* Ti4GeN3 (P63/mmc): r²SCAN percent change of axes for 1 percent of volume (a) 0.33, percent change of axes for 1 percent of volume (c) 0.34
* Sr2Cu2ZnO2S2 (I4/mmm), hole-type charge carriers: HSE06 with spin–orbit coupling highest power factor over relaxation time (300 K) 13 ×10¹⁰ W/(m K² s), highest power factor over relaxation time (600 K) 34 ×10¹⁰ W/(m K² s), highest power factor over relaxation time (900 K) 54 ×10¹⁰ W/(m K² s)
* YSnF7 (P21/c), at 600 K: r²SCAN cubic forces at classical thermal displacements percent of harmonic 25, four phonon percent of heat carrying phonons scattering 22, tunnelling percent of conductivity 47
* NiW3(PO4)6 (P1): r²SCAN+U and HSE06 (remark: signs depend on the cell's orientation) piezoelectric stress coefficient (e11) -0.07 C/m², piezoelectric stress coefficient (e12) 0.07 C/m², piezoelectric stress coefficient (e13) 0.01 C/m², piezoelectric stress coefficient (e14) -0.15 C/m², piezoelectric stress coefficient (e15) 0.05 C/m², piezoelectric stress coefficient (e16) 0.05 C/m²
* YAuSe2 (Pmn21): r²SCAN and r²SCAN+rVV10 electronic permittivity 8.52, ionic permittivity 11.3, refractive index 2.92, birefringence 0.277, reflectance below the gap 0.240, electronic polarisability 17.0 Å³ per formula unit
* Ti4CoBi2 (I4/mcm): r²SCAN rms displacement along one axis at 0 K (Ti) 0.045 Å, rms displacement along one axis at 0 K (Co) 0.046 Å, rms displacement along one axis at 0 K (Bi) 0.033 Å
* GeO (Pmn21), at 300 K: r²SCAN+rVV10 lattice thermal conductivity within one 100 nm grain (a) 16 W/(m K), lattice thermal conductivity within one 100 nm grain (b) 1.8 W/(m K), lattice thermal conductivity within one 100 nm grain (c) 6.1 W/(m K)
* SrYScTe4 (P2/m): r²SCAN with spin–orbit coupling (remark: The undoped crystal's own electrons and holes change the coefficient by 10 μV/K or more up to 10¹⁸ per cm³ at 600 K and up to 10¹⁹ at 900 K, and the second set's often at heavier doping and lower temperature too. Those values hang on the gap, and on giving electrons and holes the same relaxation time. r2SCAN usually makes a gap too narrow. HSE06 gives these bands a gap of 0.73 eV) undoped Seebeck coefficient (third, 300 K) 13 μV/K, undoped Seebeck coefficient (third, 600 K) -58 μV/K, undoped Seebeck coefficient (third, 900 K) -94 μV/K